(111) face of bare platinum, ordered monolayer of the phosphonic acid C12H27O3P (R-PO(OH)2 → RPO3* + H2, R = dodecyl), packing density 4.28 molecules/nm², 2 per supercell by rev-vdW-DF2 (remark: this kind of calculation missed its lab check; such changes were mostly too negative) → work function change upon coating -1.56 eV
(111) face of bare silver, ordered monolayer of the alkyne C12H5F17 (R-C≡CH → RCC* + ½ H2, R = 1H,1H,2H,2H-perfluorodecyl), packing density 2.32 molecules/nm², 1 per supercell by BEEF-vdW on rev-vdW-DF2 geometries (remark: this kind of calculation missed its lab check; such changes were mostly too negative) → work function change upon coating 0.19 eV